Computed values

formula  system  functional  a-axis lattice constant [Å]  unit cell dimension b [Å]  c lattice constant [Å]  volumetric mass density [g/cm³]  average nearest-neighbor distance [Å]  minimum first-shell coordination distance d$_{min}$ of Ag [Å]  measured
wurtz-kesterite Ag$_2$ZnSiS$_4$  (010) biaxial strain, ε = +3%  DFT-r2SCAN  6.620  6.333  10.47  4.248  2.269  2.532  unstrained Ag2ZnSiS4 (monoclinic, Pc): density 4.366 g/cm³ (calculated from X-ray cell)